Calculated properties

We ran PW6B95-D3(BJ)//ωB97X-D3(BJ) on the gas-phase protolysis Cu(dmap)2 + (CH3)2NNH2 → Cu(CH3N(CH3)NH)(dmap) + Hdmap (Hdmap: 1-dimethylamino-2-propanol, dmap: 1-dimethylamino-2-propoxide) (remark: the same calculation in ωB97M-V missed its lab check on activation energies; the saddle lies below the separated products) and found that its ΔH‡(298 K) relative to separated reactants on the doublet surface is 20.3 kJ/mol. We ran ωB97M-V//ωB97X-D3(BJ) on the gas-phase reaction Mo(cyclo[CH2CHCHCHCHCHCH])(CO)2 + Si(OH)(OSiH3)3 → MoH(OSi(OSiH3)3)(cyclo[CH2CHCHCHCHCHCH])(CO)2 (second reactant: a molecular model of a lone silanol; surface modeled: silica) (remark: not checked against measurements) and found that its activation enthalpy at 298 K relative to the separated reactants on the singlet surface is -8.9 kJ/mol. We ran r2SCAN-D4//ωB97X-D3(BJ) on the gas-phase ligand-exchange reaction AlH(CH3)2 + SiF4 → AlH(CH3)F + SiF3CH3 (remark: not checked against measurements) and found that its activation enthalpy at 298 K relative to the separated reactants on the singlet surface is 20.7 kJ/mol. When the gas-phase ligand-exchange reaction BBr(CH3)2 + Al(CH3)3 → B(CH3)3 + Al(CH3)2Br is calculated with r2SCAN-D4//ωB97X-D3(BJ) (remark: not checked against measurements), the activation enthalpy at 298 K relative to the separated reactants on the singlet surface is -27.0 kJ/mol. When the gas-phase abstraction MoHCp(CO)3 + CH3 → MoCp(CO)3 + CH4 is calculated with PW6B95-D3(BJ)//ωB97X-D3(BJ) (remark: the same calculation in ωB97M-V missed its lab check on activation energies), the ΔH‡(298 K) relative to separated reactants on the doublet surface is -3.1 kJ/mol. When GeH2I2 + HI → GeHI3 + H2 (gas-phase protonolysis) is calculated with r2SCAN-D4//ωB97X-D3(BJ) (remark: the same calculation in ωB97M-V missed its lab check on activation energies), the activation enthalpy at 298 K relative to the separated reactants on the singlet surface is 141.5 kJ/mol. When the gas-phase abstraction Ru(acac)3 + CH3 → Ru(CH3C(O)CHC(CH2)O)(acac)2 + CH4 (acac: acetylacetonate) is calculated with PBE0-D3(BJ)//ωB97X-D3(BJ) (remark: the same calculation in ωB97M-V missed its lab check on activation energies), the ΔH‡(298 K) relative to separated reactants on the triplet surface is 18.5 kJ/mol. We ran PW6B95-D3(BJ)//ωB97X-D3(BJ) on InF3 + CH3SH → In(CH3S)F2 + HF (gas-phase protonolysis) (remark: the same calculation in ωB97M-V missed its lab check on activation energies; the saddle lies below the separated products) and found that its activation enthalpy at 298 K relative to the separated reactants on the singlet surface is -66.7 kJ/mol. When the gas-phase oxygen transfer Rh(acac) + N2O → RhO(acac) + N2 (acac: acetylacetonate) is calculated with r2SCAN-D4//ωB97X-D3(BJ) (remark: the same calculation in ωB97M-V missed its lab check on activation energies; a ground state's spin is unsure; a lower saddle may exist; a far lower saddle may exist), the ΔH‡(298 K) relative to separated reactants on the triplet surface is -34.5 kJ/mol. We ran PW6B95-D3(BJ)//ωB97X-D3(BJ) on Zn(C2H5)2 + (CH3)3CNH2 → Zn((CH3)3CNH)(C2H5) + C2H6 (protonolysis, gas phase) (remark: the same calculation in ωB97M-V missed its lab check on activation energies) and found that its activation enthalpy at 298 K relative to the separated reactants on the singlet surface is 91.5 kJ/mol. When the gas-phase ligand-exchange reaction VCl4 + Si2H6 → VHCl3 + SiH3SiH2Cl is calculated with ωB97M-V//ωB97X-D3(BJ) (remark: not checked against measurements), the ΔH‡(298 K) relative to separated reactants on the doublet surface is 100.3 kJ/mol. We ran PBE0-D3(BJ)//ωB97X-D3(BJ) on the gas-phase ligand exchange NiH(tmeda)Cl + BH3 → NiH2(tmeda) + BH2Cl (tmeda: tetramethylethylenediamine) (remark: not checked against measurements; the saddle lies below the separated products; a ground state's spin is unsure) and found that its activation enthalpy at 298 K relative to the separated reactants on the singlet surface is 8.9 kJ/mol. We ran r2SCAN-D4//ωB97X-D3(BJ) on the gas-phase reaction Mo((CH3)3CN)2(N(CH3)2)2 + SiH3OH → Mo((CH3)3CNH)((CH3)3CN)(N(CH3)2)2(OSiH3) (second reactant: a molecular model of a lone silanol, in its smallest model; surface modeled: silica) (remark: not checked against measurements) and found that its activation enthalpy at 298 K relative to the separated reactants on the singlet surface is 1.7 kJ/mol. We ran PW6B95-D3(BJ)//ωB97X-D3(BJ) on the gas-phase abstraction dicarbonyl(ethylcyclopentadienyl)rhodium + NH2 → Rh(cyclo[C(CHCH3)CHCHCHCH])(CO)2 + NH3 (remark: the same calculation in ωB97M-V missed its lab check on activation energies) and found that its ΔH‡(298 K) relative to separated reactants on the doublet surface is 11.1 kJ/mol. When the gas-phase ligand exchange TaH3Br2 + SiH4 → TaH4Br + SiH3Br is calculated with r2SCAN-D4//ωB97X-D3(BJ) (remark: not checked against measurements; the saddle lies below the separated products), the activation enthalpy at 298 K relative to the separated reactants on the singlet surface is 63.1 kJ/mol. When the gas-phase oxidative-addition pathway from RhCl(CO) + HF to RhHClF(CO) is calculated with PW6B95-D3(BJ)//ωB97X-D3(BJ) (remark: the same calculation in ωB97M-V missed its lab check on activation energies), the activation enthalpy at 298 K relative to the separated reactants on the singlet surface is 50.0 kJ/mol. When the gas-phase reaction WCl5 + cyclo[OSiH2OSiH2OSiH2OSiH2] → W(OSiH2OSiH2OSiH2OSiH2Cl)Cl4 (second reactant: a molecular model of a siloxane ring of four Si; surface modeled: silica) is calculated with PBE0-D3(BJ)//ωB97X-D3(BJ) (ωB97X-V for some structures) (remark: not checked against measurements; strong spin-orbit coupling is left out), the ΔH‡(298 K) relative to separated reactants on the doublet surface is 23.0 kJ/mol. When the ligand-exchange channel of the gas-phase Ta(CH3)3Cl2 + SiH3N(CH3)2 reaction leading to Ta(N(CH3)2)(CH3)3Cl + SiH3Cl is calculated with PW6B95-D3(BJ)//ωB97X-D3(BJ) (remark: not checked against measurements), the activation enthalpy at 298 K relative to the separated reactants on the singlet surface is 61.8 kJ/mol. When the gas-phase protolysis SiH3N(CH3)2 + (CH3)3CNH2 → SiH2(N(CH3)2)(NHC(CH3)3) + H2 is calculated with PW6B95-D3(BJ)//ωB97X-D3(BJ) (remark: the same calculation in ωB97M-V missed its lab check on activation energies), the activation enthalpy at 298 K relative to the separated reactants on the singlet surface is 130.5 kJ/mol. We ran PW6B95-D3(BJ)//ωB97X-D3(BJ) on the gas-phase abstraction Ru(cymene)(tmm) + F → Ru(cyclo[C(C(CH3)2)CHCHC(CH3)CHCH])(tmm) + HF (cymene: p-cymene, tmm: trimethylenemethane) (remark: the same calculation in ωB97M-V missed its lab check on activation energies) and found that its ΔH‡(298 K) relative to separated reactants on the doublet surface is -159.0 kJ/mol. When the gas-phase protolysis BCl(OH)2 + H2O → B(OH)3 + HCl is calculated with r2SCAN-D4//ωB97X-D3(BJ) (remark: the same calculation in ωB97M-V missed its lab check on activation energies), the activation enthalpy at 298 K relative to the separated reactants on the singlet surface is 35.3 kJ/mol. We ran PW6B95-D3(BJ)//ωB97X-D3(BJ) on MoF6 + CH3CH2OH → Mo(CH3CH2O)F5 + HF (gas-phase protonolysis) (remark: the same calculation in ωB97M-V missed its lab check on activation energies) and found that its activation enthalpy at 298 K relative to the separated reactants on the singlet surface is 35.4 kJ/mol. When the vapor-phase conversion of Ru(CO)3 and N2O to RuO(CO)3 and N2 via oxygen transfer is calculated with ωB97M-V//ωB97X-D3(BJ) (remark: this method missed its lab check on activation energies; spin-contaminated; a far lower saddle may exist), the activation enthalpy at 298 K relative to the separated reactants on the singlet surface is -9.5 kJ/mol. We ran PW6B95-D3(BJ)//ωB97X-D3(BJ) on the gas-phase protolysis BBr3 + CH3CH(CH3)OH → BBr2OCH(CH3)2 + HBr (remark: the same calculation in ωB97M-V missed its lab check on activation energies) and found that its activation enthalpy at 298 K relative to the separated reactants on the singlet surface is 3.2 kJ/mol. When WO2Cl2 + HBr → WO2BrCl + HCl (gas-phase protonolysis) is calculated with ωB97M-V//ωB97X-D3(BJ) (remark: this method missed its lab check on activation energies), the activation enthalpy at 298 K relative to the separated reactants on the singlet surface is 54.7 kJ/mol. We ran PBE0-D3(BJ)//ωB97X-D3(BJ) (ωB97X-V for some structures) on the gas-phase ligand exchange RuOF4 + Al(C2H5)3 → RuO(C2H5)F3 + Al(C2H5)2F (remark: not checked against measurements) and found that its activation enthalpy at 298 K relative to the separated reactants on the singlet surface is -53.3 kJ/mol. When the gas-phase oxidative addition Mo(CH2CHCHCH2)2 + NH3 → MoH(CH2CHCHCH2)2(NH2) is calculated with PBE0-D3(BJ)//ωB97X-D3(BJ) (remark: the same calculation in ωB97M-V missed its lab check on activation energies), the ΔH‡(298 K) relative to separated reactants on the triplet surface is 68.5 kJ/mol. We ran PW6B95-D3(BJ)//ωB97X-D3(BJ) on the gas-phase protolysis MoCl2F3 + HF → MoClF4 + HCl (remark: the same calculation in ωB97M-V missed its lab check on activation energies) and found that its ΔH‡(298 K) relative to separated reactants on the doublet surface is 0.1 kJ/mol. We ran ωB97M-V//ωB97X-D3(BJ) on the gas-phase abstraction Al(CH3CH(CH3)O)(CH3)2 + NH2 → Al(CH3CH(CH3)O)(CH2)(CH3) + NH3 (remark: this method missed its lab check on activation energies) and found that its ΔH‡(298 K) relative to separated reactants on the doublet surface is -24.3 kJ/mol. When SiF(CH3)3 + HF → SiF2(CH3)2 + CH4 (gas-phase protonolysis) is calculated with PBE0-D3(BJ)//ωB97X-D3(BJ) (remark: the same calculation in ωB97M-V missed its lab check on activation energies), the activation enthalpy at 298 K relative to the separated reactants on the singlet surface is 114.9 kJ/mol. When the gas-phase protolysis RuClF4 + HCl → RuCl2F3 + HF is calculated with PBE0-D3(BJ)//ωB97X-D3(BJ) (remark: the same calculation in ωB97M-V missed its lab check on activation energies; the saddle lies below the separated products), the ΔH‡ for the quartet channel at T = 298 K referenced to the isolated reactants is -39.1 kJ/mol. When the gas-phase ligand exchange Ru(CH2CHCH2)2(cod) + SiH2Cl2 → Ru(CH2CHCH2)(cod)Cl + SiH2ClCH2CHCH2 (cod: 1,5-cyclooctadiene) is calculated with ωB97M-V//ωB97X-D3(BJ) (remark: not checked against measurements; part of the path wasn't followed, so the barrier may be higher), the activation enthalpy at 298 K relative to the separated reactants on the singlet surface is 135.2 kJ/mol.